First-principles data

Crystal & Case & Functional & d$_{TS}$(C-H), breaking bond [Å] & ν$_{imag}$ of the transition state (magnitude, slab frozen) [cm⁻¹] & net adsorbate charge at the transition state from Bader analysis [e] & Zero-point vibrational energy correction to the forward reaction barrier [eV] \\
\hline
the reaction cyclo[CH2CH2CH2CH2CH2]* → cyclo[CH2CH2CH2CH2CH]* + H* on Ru(0001) & - & rev-vdW-DF2 & 1.59 & 820 & -0.13 & -0.13 \\
the reaction Rh(cod)(Cp)* → Rh(cyclo[CCHCHCHCH])(cod)* + H* on Rh(111) precovered with 1.3 (Cp) per nm² & 1.57 nm² cell, cod: 1,5-cyclooctadiene & rev-vdW-DF2 & 1.53 & 709 & -0.05 & -0.16 \\
elementary step CH$_2$C(C)O* + * → CHC(C)O* + H* on Mo(111) & - & rev-vdW-DF2 & 1.59 & 954 & -2.25 & -0.18 \\
the reaction CH2CH* → CH2C* + H* on Ir(211) & - & rev-vdW-DF2 & 1.36 & 451 & -0.28 & -0.13 \\